DFT results

interstitial atom of H sitting inside the free-standing GaS monolayer / dielectric-dependent range-separated hybrid r2SCAN / most stable charge with Fermi level in mid gap 1 e / highest stable charge 1 e / lowest stable charge -1 e